Simulation summary

According to rMS-RPBEl, Al3AgTi2 (space group P3m1) (remark: doubtful: it includes the strain energy of another functional's geometry) has a formation energy of -0.13 eV/atom.
According to PET-MAD-S 1.6 (machine-learned potential), ordered TiIrSi0.5Ge0.5 (space group P-6m2) has a formation energy of -0.84 eV/atom.
According to rev-vdW-DF2, ordered In0.5Ga0.5S (space group P63mc) has a formation energy of -0.64 eV/atom.
According to MS-B86bl, HfZrTi2Te8 (space group C2/m) (remark: doubtful: it includes the strain energy of another functional's geometry) has a formation energy of -0.79 eV/atom.
According to PET-OMAD-S (machine-learned potential), Au3Pt (space group I4/mmm) has a formation energy of 0.03 eV/atom.
At the DFT (LDA) level, SnPb2STeSe (space group Cm) (remark: doubtful: it includes the strain energy of another functional's geometry) shows a formation energy of -0.42 eV/atom.
At the DFT (LDA) level, Zr8N2O (space group C2/m) (remark: doubtful: it includes the strain energy of another functional's geometry) shows a formation energy of -1.49 eV/atom.
According to DFT-PBEsol, AuNaI3 (space group C2/m) has a formation energy of -0.69 eV/atom.